DFT results

Task: estimate the TM result for a neutral Sb monovacancy in Cr1 Pt6 Sb1 (No. 123) (32-atom supercell).
Answer: D(E) averaged from about 0.4 eV below to about 0.4 eV above EF 0.978 states/eV per atom, spin polarization near the Fermi level 40.79 % and largest local spin magnetic moment μ_spin 2.856 μB

Q: What does PBEsol give for a neutral Sc antisite on the La site in Al4 La1 Sc1 (No. 12) (36-atom supercell)?
A: The D(E) averaged from about 0.4 eV below to about 0.4 eV above EF is 0.601 states/eV per atom.

Q: What does AM05 give for a neutral Mg monovacancy (next to 2 Ca, 9 Mg and 1 Pd) in Ca1 Mg11 Pd1 (No. 2) (26-atom supercell)?
A: The D(E) averaged from about 0.4 eV below to about 0.4 eV above EF is 0.504 states/eV per atom.

Task: estimate the PBEsol result for Sb substituting for Sn in Ag3In4Sn (P3m1) (1 in 4).
Answer: D(E) averaged from about 0.4 eV below to about 0.4 eV above EF 0.378 states/eV per atom

Q: What does optB88-vdW give for a neutral Sc monovacancy (next to 3 As and 3 Te) in As2 Ge1 Sc6 Te3 (No. 2) (36-atom supercell)?
A: The D(E) averaged from about 0.4 eV below to about 0.4 eV above EF is 0.319 states/eV per atom.

Q: What does vdW-DF3-opt1 give for Pd substituting for Cu (6-fold site) in ScCu5 (P6/mmm) (10% Pd)?
A: The D(E) averaged from about 0.4 eV below to about 0.4 eV above EF is 0.538 states/eV per atom.

Q: What does HISS give for La2Pt4Ga3Si (P-4m2)?
A: The D(E) averaged from about 0.4 eV below to about 0.4 eV above EF is 0.433 states/eV per atom.

Q: What does LDA give for a substitutional Bi impurity at the Si site in Ge2 Si1 Ti5 (No. 69) (substituted fraction x = 1/4)?
A: The D(E) averaged from about 0.4 eV below to about 0.4 eV above EF is 1.089 states/eV per atom.

Task: estimate the LAK result for Pd1 W3 (No. 223).
Answer: D(E) averaged from about 0.4 eV below to about 0.4 eV above EF 0.883 states/eV per atom

Task: estimate the r2SCAN result for a neutral Zn interstitial in Ca5 Mg1 Zn2 (No. 69) (32-atom supercell).
Answer: D(E) averaged from about 0.4 eV below to about 0.4 eV above EF 0.859 states/eV per atom

Q: What does MS-B86bl give for a neutral Ge monovacancy in Ge1 Ni6 Ti1 (No. 123) (32-atom supercell)?
A: The D(E) averaged from about 0.4 eV below to about 0.4 eV above EF is 0.781 states/eV per atom.

Q: What does HSE03 give for a neutral Ti monovacancy (next to 8 Ru) in Al3 Ru8 Ti5 (No. 10) (32-atom supercell)?
A: The D(E) averaged from about 0.4 eV below to about 0.4 eV above EF is 0.483 states/eV per atom.

Task: estimate the r2SCAN result for a neutral Cu monovacancy (site 1 of 2) in Cu3 Ge1 Te4 (No. 121) (32-atom supercell).
Answer: D(E) averaged from about 0.4 eV below to about 0.4 eV above EF 0.487 states/eV per atom

Q: What does HISS give for W2MoAl (P42/mmc)?
A: The D(E) averaged from about 0.4 eV below to about 0.4 eV above EF is 0.311 states/eV per atom.

Task: estimate the PBEsol result for Ga3 Rh2 Ru1 Sc3 (No. 189).
Answer: D(E) averaged from about 0.4 eV below to about 0.4 eV above EF 0.714 states/eV per atom

Task: estimate the HSE06 result for a substitutional W impurity at the vanadium site in Cr3Si-type V₃Pt (substituted fraction x = 1/24).
Answer: D(E) averaged from about 0.4 eV below to about 0.4 eV above EF 0.780 states/eV per atom